First-principles data

compound & space group & system & method & remark & result \\
\hline
BaSi3O7 & P2_1, No. 4 & H_i & the study of a defect in DD-RSH-CAM (with r2SCAN's lattice and size correction) & - & DD-RSH-CAM donor transition level below the conduction band minimum 2.73 eV; DD-RSH-CAM acceptor transition level of the defect relative to the valence band maximum 6.77 eV; deepest defect level from the nearest band edge (DD-RSH-CAM) 2.73 eV; ΔE_form(H_i, q = +1, E_F = E_VBM) from DD-RSH-CAM with a H2(g) reservoir -4.82 eV \\
Li4MgIn2GeTe2S6 & P2 & S vacancy & the study of a defect in DD-RSH-CAM (with r2SCAN+rVV10's lattice and size correction) & - & DD-RSH-CAM donor transition level below the conduction band minimum 1.78 eV; DD-RSH-CAM depth of the deepest anion vacancy defect level, measured from the nearer of the VBM and CBM 1.06 eV \\
Li2CdGeO4 & Pc, No. 7 & H_i & the study of a defect in DD-RSH-CAM (with r2SCAN's lattice and size correction) & - & DD-RSH-CAM donor transition level below the conduction band minimum 0.68 eV; DD-RSH-CAM acceptor transition level of the defect relative to the valence band maximum 5.57 eV; deepest defect level from the nearest band edge (DD-RSH-CAM) 0.68 eV; ΔE_form(H_i, q = +1, E_F = E_VBM) from DD-RSH-CAM with a H2(g) reservoir -3.60 eV \\
Mg3As2 & I-42d, No. 122 & Vac_As & a hydrogen-like model (on r2SCAN+rVV10's band mass) & a hydrogen-like estimate & DD-RSH-CAM donor transition level below the conduction band minimum 0.04 eV \\
ZnS2 & Pa-3 & interstitial H & the study of a defect in DD-RSH-CAM (with r2SCAN's lattice and size correction) & - & DD-RSH-CAM donor transition level below the conduction band minimum 1.96 eV; DD-RSH-CAM acceptor transition level of the defect relative to the valence band maximum 0.88 eV; deepest defect level from the nearest band edge (DD-RSH-CAM) 0.88 eV; ΔE_form(H_i, q = +1, E_F = E_VBM) from DD-RSH-CAM with a H2(g) reservoir 0.93 eV \\
CaCd5As2Cl6 & P-3m1, No. 164 & Vac_Cl & the study of a defect in DD-RSH-CAM (on r2SCAN+rVV10's structures) & - & DD-RSH-CAM donor transition level below the conduction band minimum 0.93 eV; DD-RSH-CAM acceptor transition level of the defect relative to the valence band maximum 2.75 eV; DD-RSH-CAM depth of the deepest anion vacancy defect level, measured from the nearer of the VBM and CBM 0.93 eV \\
Nd2O3 & R-3c, No. 167 & Vac_O & the study of a defect in DD-RSH-CAM (with r2SCAN's lattice and size correction) & 4f levels left out & DD-RSH-CAM donor transition level below the conduction band minimum 1.40 eV; DD-RSH-CAM acceptor transition level of the defect relative to the valence band maximum 5.91 eV; deepest defect level from the nearest band edge (DD-RSH-CAM) 2.40 eV \\
InAlSi2Se4S2 & I4/mcm, No. 140 & H_i & the study of a defect in DD-RSH-CAM (with r2SCAN+rVV10's lattice and size correction) & - & DD-RSH-CAM donor transition level below the conduction band minimum 1.29 eV; DD-RSH-CAM acceptor transition level of the defect relative to the valence band maximum 1.06 eV; deepest defect level from the nearest band edge (DD-RSH-CAM) 1.06 eV; ΔE_form(H_i, q = +1, E_F = E_VBM) from DD-RSH-CAM with a H2(g) reservoir 1.07 eV \\
Tl2U2O7 & Imma, No. 74 & N_O & the study of a defect in DD-RSH-CAM (on r2SCAN's structures) & - & DD-RSH-CAM donor transition level below the conduction band minimum 2.15 eV; DD-RSH-CAM acceptor transition level of the defect relative to the valence band maximum 2.21 eV; deepest defect level from the nearest band edge (DD-RSH-CAM) 2.15 eV \\
ScIn5GaAl5TeS17 & P1, No. 1 & Be_Al & the study of a defect in DD-RSH-CAM (on r2SCAN's structures) & - & DD-RSH-CAM donor transition level below the conduction band minimum 2.55 eV; DD-RSH-CAM acceptor transition level of the defect relative to the valence band maximum 1.00 eV; deepest defect level from the nearest band edge (DD-RSH-CAM) 1.00 eV \\
Sr4As2O & I4/mmm, No. 139 & Vac_O & the study of a defect in DD-RSH-CAM (with r2SCAN's lattice and size correction) & - & DD-RSH-CAM donor transition level below the conduction band minimum 0.33 eV; absolute offset of the deepest oxygen vacancy level from the nearest band edge with the DD-RSH-CAM hybrid functional 0.44 eV \\
SnIrBr5 & P21 & In on Sn's site & the study of a defect in DD-RSH-CAM (with r2SCAN+rVV10's lattice and size correction) & - & DD-RSH-CAM donor transition level below the conduction band minimum 3.27 eV; DD-RSH-CAM acceptor transition level of the defect relative to the valence band maximum 1.65 eV; deepest defect level from the nearest band edge (DD-RSH-CAM) 1.65 eV \\